zinc gallium selenide Zn3Ga2Se6 (R3), Sb substituting for Se (Sb_Se) (site 1 of 4), substituted fraction x = 1/18 | MACE-MPA-0 (machine-learned potential) | substitution energy 2.0 eV
intermetallic Mn14FeCo (P4/mmm), Cr substituting for Mn (Cr_Mn) (site 1 of 5), substituted fraction x = 1/28 | r2SCAN meta-GGA (remark: doubtful: it relaxed to a cell whose proportions differ from the given one's by over 8%) | substitution energy 0.7 eV
vanadium platinum sulfide VPt2S6 (P-3m1), Fe substituting for vanadium (Fe_V), substituted fraction x = 1/4 | MACE-MPA-0 (machine-learned potential) (remark: doubtful: it includes the strain energy of another functional's geometry) | substitution energy 1.6 eV
4Hc-tantalum diselenide (P6_3mc), Sn substituting for Se (Sn_Se) (site 1 of 4), substituted fraction x = 1/24 | rVV10 | substitution energy 2.0 eV